Calculated properties

| compound | space group | case | method | result |
|---|---|---|---|---|
| Mg$_{2}$CdHgTe$_{4}$ | I$\bar{4}$, tetragonal | under biaxial strain of +3% in the (001) plane | TASK | harmonic average of the effective mass of holes over crystal directions 0.418 m_e |
| Li$_{9}$NO$_{3}$ | Pm$\bar{3}$m, cubic | - | r2SCAN | harmonic average of the effective mass of holes over crystal directions 1.671 m_e; median energy of optical excitations 8.757 eV |